First-principles data

* Cd2HgSeTe2 (space group P3m1), (11-20) surface, 6.7 Å film: GGA-PBEsol mean nearest-neighbour (NN) spacing 2.688 Å, distance between the top and bottom atomic planes of the slab 5.064 Å, shortest nearest-neighbor distance 2.582 Å
* Ga₄InP₃As₂ (space group R3m, rhombohedral), (11-20)-oriented surface, 7.9 Å thick film: GGA-PBEsol mean nearest-neighbour (NN) spacing 2.373 Å, distance between the top and bottom atomic planes of the slab 6.830 Å, shortest nearest-neighbor distance 2.318 Å